Calculated properties

DFT-r2SCAN predicts that boron at the symmetric [1-10] tilt boundary Σ3 (112) of fcc rhodium (interstitial, 2.83 solute atoms per nm²) has a minimum B-Rh internuclear distance of 2.09 Å, a Bader charge of the B solute of 0.18 e and a solute-induced expansion normal to the boundary (relative to the clean boundary) of 0.12 Å.